Computed values

## perovskite KTaO3, (110) film at -2% biaxial strain, space group Cmmm, pseudocubic axes a ≤ b
LDA results
remark: the same calculation in r2SCAN+rVV10 missed its lab check; functionals disagree on whether it's polar; r2SCAN+rVV10 missed a lab check of how strain shifts anatase's soft mode; the soft mode is very sensitive to the pseudopotentials
polar soft-mode frequency ωSM along a: 37 cm⁻¹
soft-mode frequency along the b axis: 37 cm⁻¹
soft TO mode frequency for E ∥ c: 171 cm⁻¹
soft-mode share of the a-axis lattice permittivity: 0.79
proportion of the ionic dielectric response along b arising from the soft phonon: 0.79
soft-mode dielectric strength normalised to the sum over all polar phonons (E ∥ c): 0.40

## HfO2 (polar orthorhombic Pca2₁) doped with La on 6.25% of the cation sublattice and charge-balanced by vacancies on 1.56% of O sites, (111) film at -2% biaxial strain, one quasi-random Hf30La2O63 cell, uniform polarization reversal with oxygen crossing the cation planes, through Pbcm
r2SCAN+rVV10 results
remark: this method missed its lab check; real films switch at far lower fields
ideal coercive field from the steepest point of the switching energy profile, forward: 16.0 MV/cm
ideal coercive field from the steepest point of the switching energy profile, backward: 16.2 MV/cm

## elemental silicon, N_Si-Se_Si, net spin 0 μB at charge +1 and 1 μB at charge 0
r²SCAN results
remark: depends on the cell's size; such barriers missed their lab check, and real ones can be far lower
classical e⁻ capture barrier (CCD curve crossing, q_initial = +1): 0.05 eV
Marcus barrier for electron capture in charge state +1: 0.04 eV

## α-cristobalite SiO2(101) surface with 4.9 single silanol groups/nm², reaction O-Si(SiCl3)Cl2* + NH3 → O-SiCl2(NH2)* + SiHCl3 (co-reactant's ligand exchange; following O-H* + Si2Cl6 → O-Si(SiCl3)Cl2* + HCl; the grafted Si is bonded to one O of the surface; SiCl3 = trichlorosilyl), 1.63 nm² cell
HSE06-D3(BJ)//r2SCAN+rVV10 results
remark: not checked against measurements
adsorption energy E_ads of the reactant (negative = exothermic): -0.65 eV
energy of the separated products relative to the separated reactants: -0.37 eV
ΔE from infinitely separated reactants to infinitely separated products for the best of the sites tested: -0.68 eV
energy of the adsorbed products relative to the separated reactants, prior to desorption: -0.95 eV
ΔE_des (gaseous product): 0.58 eV

## the reaction SiH3CH3* → CH3* + SiH3* on Si-terminated Mo3Si(110) precovered with 8.9 Si per nm², 1.35 nm² cell
rev-vdW-DF2 results
remark: the surface itself rearranges
dTS(C-Si), breaking bond: 2.17 Å
absolute value of the transition-state imaginary frequency, frozen slab: 269 cm⁻¹
net Bader charge of the adsorbate at the transition state: -0.37 e
ZPE correction to the forward barrier: -0.03 eV

## monoclinic hafnium dioxide, S_O-Ta_Hf, in its lowest form at each charge
r²SCAN results
remark: not checked against measurements
ΔV_rel (q = +1, EF = EV): -0.1 Å³
defect relaxation volume in charge state +1 at EF = E_CBM: 0.8 Å³
dE_f/dε_∥ ((001) biaxial strain, tension positive, charge state +1, EF = E_VBM): -193 meV/%
slope of defect formation energy vs. tensile strain, uniaxial stress along [100], charge +1, Fermi level at the valence band edge: 41 meV/%

## Pt at an Ni site in a-Ni55W45, mean over sites
PBEsol on r2SCAN geometries results
remark: the same calculation in r2SCAN missed its lab check; a learned potential made the glass; only 1 site gave a value; sites were chosen for an easy hop of the host's atom
excess activation energy of vacancy-mediated hopping over Ni's own (hop barrier difference less vacancy binding): 0.23 eV

## first TS of the aqueous In(OH)2(H2O)-OIn(OH)2(H2O) + HCl reaction (In-O bond breaking, cluster model of In2O3), 3 further explicit waters, etchant at 1 mol/L, its parts already together, a path on which the metal first binds the new group; at this point: In-Cl forms
B3LYP-D4/C-PCM results
angle between the incoming and leaving groups at the reaction center: 74 °

## monoclinic zirconium oxide [#14], Y_Zr-V_O, charge 0, spin 1/2, on the O site with 3 Zr at a mean 2.09 Å, about C1 symmetry, nucleus: Zr with 7 O at 2.06 to 2.27 Å, 3.4 Å from the atom with the most spin
r2SCAN on HSE06 geometries results
∫(ρ↑ − ρ↓) dV over the atom's Voronoi cell: 0.007 electrons

## amorphous oxide of Ga and Zn in the atomic ratio 1:1, Ga atom (bonded to 4 O at 1.83 to 1.89 Å) (the highest in coupling of 3 such), defect-free, quenched sample 7
r²SCAN results
remark: such values missed their lab check; a learned potential made the glass
C_Q(⁷¹Ga): 31.3 MHz
ηQ: 0.30

## hexagonal lanthanum(III) oxide [#164], Al_La-Sr_La, charge 0, spin 1/2, about C1 symmetry, nucleus: La with 7 O at 2.36 to 2.78 Å, 2.71 Å from the atom with the most spin
DD-PBE0 on HSE06 geometries results
remark: a lower, rearranged state exists; the isotropic part lacks core polarization
isotropic hyperfine constant a_iso of ¹³⁹La: -12.6 MHz
anisotropic ¹³⁹La hyperfine coupling constant b (A∥ = a + 2b): -1.50 MHz

## the reactant complex of the gas-phase protolysis MoF5 + CH3CH(CH3)OH → Mo(CH3CH(CH3)O)F4 + HF, doublet
PW6B95-D3(BJ)//ωB97X-D3(BJ) results
remark: not checked against measurements
relative enthalpy at 298 K (vs. separated reactants): -105.6 kJ mol⁻¹

## zinc-blende SiGe, Ag_Si, an ordered alloy, charge -2, spin 1/2, about C1 symmetry, nucleus: Ge with 3 Si at 2.36 to 2.40 Å and 1 Ag at 2.46 Å, 3.93 Å from the atom with the most spin
r2SCAN on HSE06 geometries results
∫(ρ↑ − ρ↓) dV over the atom's Voronoi cell: 0.091 electrons

## bond cleavage in adsorbed SiBr2Cl yielding SiBr2* + Cl* on the Mo/Si termination of tetragonal MoSi2(110)
r2SCAN+rVV10//rev-vdW-DF2 results
remark: the same calculation in rev-vdW-DF2 missed its lab check; the saddle has no imaginary mode on a rigid slab
barrier height from the adsorbed reactant to the transition state: 0.34 eV

## amorphous In-Ga-Zn-O (In:Ga:Zn = 2:1:2), Ga atom (bonded to 4 O at 1.84 to 1.90 Å), defect-free, quenched sample 5
r²SCAN results
remark: such values missed their lab check; a learned potential made the glass
C_Q(⁷¹Ga): 23.3 MHz
ηQ: 0.40

## titanium disilicide [#63], interstitial N diffusion, in the slowest direction, along [010]
RPBE + harmonic transition-state theory on rescaled r2SCAN geometries and vibrations results
remark: not checked against measurements; an unconverged hop may be higher
common logarithm of the diffusion constant in m² s⁻¹ at 100 °C: -23.8
common logarithm of the diffusion constant in m² s⁻¹ at 400 °C: -15.8
common logarithm of the diffusion constant in m² s⁻¹ at 800 °C: -12.0
Arrhenius activation energy Ea of diffusion at 400 °C: 1.34 eV
log10 of the diffusion pre-exponential factor D0 (m²/s) at 400 °C: -5.7

## first transition state in the aqueous cleavage of the Zr-O bond of Zr(OSiH3)2(OH)-OSiH3 (a cluster model of a silicate of Zr) by HF2⁻, 3 further explicit waters, etchant at 1 mol/L, a path on which the metal first binds the new group; at this point: Zr-F forms and Zr-O breaks
ωB97M-V/SMD//B3LYP-D4 results
Wiberg index of the scissile Zr–O bond to the leaving group: 0.82
charge of the central Zr in Knizia's intrinsic atomic orbital scheme: 1.75 e
IAO partial charge of the leaving oxygen atom: -0.93 e
Wiberg bond index of the forming Zr–F bond: 0.17

## amorphous oxide of Ga and Zn in the atomic ratio 1:5, mean spectrum of 8 random O atoms, defect-free, quenched sample 3, 1 eV broadening, energy scale calibrated to ZnO's measured peak
LAK with a full core hole on r2SCAN geometries results
remark: not checked against measurements; a learned potential made the glass
σ_abs at the only O K-edge peak: 1.00 Mb

## interstitial O near the interface of amorphous HfO2 on amorphous InGaZn4O7, 2.4 Å into the amorphous HfO2 from interface 1, bonded to 3 Hf + 1 O at charge +2, bonded to 4 Hf at charge -2
HSE06 results
remark: one site in one model; its depth differs with its charge; this method missed its lab check
isotropic HFCC (17O) of the atom with the largest spin population, charge state +1: -60.0 MHz

## reactant complex of the gas-phase protolysis MoHCp2I + HI → MoCp2I2 + H2, singlet
ωB97X-D3(BJ) results
internuclear distance R(H–H) of the bond created by the reaction: 1.64 Å
Mayer bond index for the H-H bond formed by the reaction: 0.06

## amorphous In-Ga-Zn-O (In:Ga:Zn = 3:2:1), H on metal at an O vacancy holding one H (charge -1; with two electrons trapped on metals)
LAK on r2SCAN geometries results
remark: such values missed their lab check, which had only other elements; a learned potential made the glass; most sites may ionize in a larger cell; some sites include a lasting rearrangement of the glass; most sites are probably less stable than at charge +1
mean ²H abs(C_Q), 5 sites bonded to 1 In: 0.060 MHz
mean ²H abs(C_Q), 5 sites bonded to 2 In: 0.056 MHz
mean abs(C_Q) of ²H over 4 sites coordinated by 1 In and 1 Ga: 0.074 MHz

## aqueous cleavage of the Ga-O bond of Ga(OH)2(H2O)-OZn(OH)(H2O)2 (a cluster model of an oxide of In, Ga, Zn or Sn, such as IGZO or ITO) by H2O2 (keeping its O-O bond), 3 further explicit waters, etchant at 1 mol/L, a path on which the metal first binds the new group
PBE0-D3(BJ)/SMD//B3LYP-D4 results
remark: this method missed its lab check; the metal has fewer neighbors than in many solids, so may react far more easily than its film; the metal may hold too few waters; ωB97M-V's barriers on metals are below measured ones; forms with a further bridge, which can be much lower, were left out
log10 of the per-bond transition state theory rate in s⁻¹ at 25 °C in 1 M etchant: 3.7

## gas-phase dissociation Cr(CO)4(SMe2) → Cr(CO)3(SMe2) + CO
r2SCAN-D4//ωB97X-D3(BJ) results
remark: not checked against measurements
BDE(0 K): 1.96 eV

## gaseous Ru(NH2)Cl3
ωB97M-V//ωB97X-D3(BJ) results
triplet energy relative to the singlet state: 27.1 kJ mol⁻¹

## EtOH adsorbed on bare TaC(100), coverage 0.78 per nm², intact
rev-vdW-DF2 results
min. d(O–Ta), adsorbate O to surface Ta: 2.31 Å

## c(4×4)β reconstruction of clean AlAs(001), neutral P atom on As's site, 1.28 nm² cell
r2SCAN+rVV10 results
remark: this method missed its lab check
8th-to-top-layer segregation energy (negative if favourable): 0.51 eV
segregation energy from the eighth atomic layer to the second atomic layer (a fourfold site next to two anions) (negative if favourable): 0.14 eV
segregation energy from the eighth atomic layer to the second atomic layer (a threefold site next to one anion) (negative if favourable): 0.25 eV
segregation energy from the eighth atomic layer to the fourth atomic layer (negative if favourable): -0.09 eV
energy change on moving the substituent from the eighth atomic layer to the sixth (negative if favourable): 0.01 eV

## hydroxyl-covered (0001) face of alpha-Al2O3 bearing 15.3 bridged OH groups per square nanometre, surface O atom (bonded to 2 Al, and to Al of the adsorbate; accepting an H bond from O; level with the adsorbate-free surface's top heavy atom) beside the adsorbed product of the step O-AlMe2* + O → O-AlMe(CH2)* + OH (earlier: AlMe3 monomer binds at O-H and loses Me as CH4), coverage 0.73 per nm²
r2SCAN ΔSCF on r2SCAN+rVV10 geometries results
remark: its lab check passed, but had no case like this; the product may have lower forms
O 1s core-level binding energy (CLBE, from the surface's pre-adsorption vacuum level, aligned to one measured peak): 534.10 eV
ΔEB(O 1s) relative to the substrate line: -0.14 eV
O 1s CLS in the initial-state approximation, relative to the substrate peak: -0.46 eV
relaxation contribution to the O 1s chemical shift with respect to the substrate peak: 0.32 eV

## a single Ge adatom on bare TiN(111), ending in Ti
transition-state theory on RPBE with rev-vdW-DF2's prefactor results
remark: the same calculation in r2SCAN+rVV10 missed its lab check on barriers; the program warned about an electronic state; the slab's magnetism may be an artefact
k_hop per path along the easiest direction (T = 25 °C): 5.5e+08 s⁻¹
k_hop per path along the easiest direction (T = 100 °C): 3e+09 s⁻¹
k_hop per path along the easiest direction (T = 250 °C): 2.1e+10 s⁻¹
k_hop per path along the easiest direction (T = 400 °C): 6.1e+10 s⁻¹

## perovskite-phase SrZrO3 with 2 lanthanum substituted for strontium and 1 strontium vacancy for every 8 formula units, lowest arrangement found, stress-free, space group Pm
r2SCAN+rVV10 results
remark: not checked against measurements
proportion of the valence band edge derived from oxygen states: 0.96
Zr weight at the conduction band minimum (CBM): 0.79
La weight at the conduction band minimum (CBM): 0.07
O weight at the conduction band minimum (CBM): 0.07
Sr weight at the conduction band minimum (CBM): 0.06

## Bi/K co-doped perovskite CaTiO3 (1 Bi_Ca + 1 K_Ca per 8 f.u.), lowest arrangement found, stress-free, space group Pm, pseudocubic axes a ≤ b ≤ c
LDA results
remark: the same calculation in r2SCAN+rVV10 missed its lab check; the perovskite cell's tilts and polarity may come from its cation order; functionals give different space groups; the cell is polar, so this may be a frozen ferroelectric's response
polar soft-mode frequency ωSM along a: 45 cm⁻¹
soft-mode frequency along the b axis: 59 cm⁻¹
soft TO mode frequency for E ∥ c: 59 cm⁻¹
soft-mode share of the a-axis lattice permittivity: 0.31
proportion of the ionic dielectric response along b arising from the soft phonon: 0.70
soft-mode dielectric strength normalised to the sum over all polar phonons (E ∥ c): 0.11

## bare RuO2(110) surface, etch step *OH + *OH → *O + H2O(g) (H2O forming from OH and a neighbouring OH; once the site has reacted with 2 HF), 1.18 nm² cell
r2SCAN+rVV10 results
remark: not checked against measurements; r2SCAN+rVV10's magnetism here may be an artefact; the initial surface may have a lower form
barrier height: 2.24 eV

## aqueous conversion of [Cu(C6H18N4)]⁺ (roughly tetrahedral, singlet, ligand bound by 4 amine N) to [Cu(C6H18N4)(H2O)]⁺ (tetrahedral, singlet, ligand bound by 3 amine N), balanced by liquid water; ligand, in any protonation state: triethylenetetramine
PBE0-D3(BJ)/SMD//B3LYP-D4 with no outer waters results
remark: not checked against measurements
standard free energy change ΔG° at 25 °C: 31.5 kJ mol⁻¹